Simulation summary

Crystal & Case & Method & Remark & n/ND \\
\hline
SiGe (F-43m) with Bi on 1.56% of the Ge sites (3.7×10²⁰ cm⁻³) & ordered alloy, periodic array of neutral dopants, at the undoped r2SCAN lattice, no spin-orbit coupling & r2SCAN & not checked against measurements & 1 \\